{"formula": "Cl/Si(100)-(2×1) with Cl-Si-Si-Cl dimers", "case": "etch step (*O)(*Si)(*SiCl)SiCl + Cl(g) → (*Si)(*SiCl)SiCl2 + *O• (Cl• breaking the Si-O back bond, from the Si side; O inserted in one of its back bonds), 1.18 nm² cell", "xc": "r²SCAN+rVV10", "remark": "its k-points omit Γ, so the gap may be too wide", "E_HOMO − E_vac of the slab before reaction [eV]": -6.27, "slab LUMO energy vs. vacuum before the reaction step [eV]": -4.56}
{"formula": "CoH(PF3)4 on CoSi2(111) with Si termination and an I precoverage of 4.7 per nm²", "case": "1.49 nm² cell", "xc": "r²SCAN+rVV10//rev-vdW-DF2", "remark": "the same calculation in rev-vdW-DF2 missed its lab check on clean surfaces", "surface binding energy of the adsorbate, Eb (negative if bound) [eV]": -0.57, "ΔE_ads relative to the clean surface (positive = weaker adsorption) [eV]": 0.04}
{"formula": "Mo in fcc Ir (at the Σ5 (001) twist GB)", "case": "1.35 solute atoms per nm²", "xc": "RPBE", "remark": "the same calculation in r2SCAN missed its lab check", "E_seg at the most stable site (reference: most stable site in bulk Ir, negative = bound) [eV]": -0.18}
{"formula": "adsorbate-free AlN(10-10)", "case": "band of the umbrella of CH3 bonded to N (mixed with the antisymmetric deformation of CH3 bonded to N; 7 modes per cell) at the reacting site after the step Hf(NMe2)4 → Hf(NMe2)3* + NMe2*, 0.9 nm² cell", "xc": "r²SCAN+rVV10", "remark": "the product may have lower forms", "ω_harm (intensity-weighted mean) [1/cm]": 1429, "harmonic frequency ω of the deuterated analog (D for H) [1/cm]": 1054}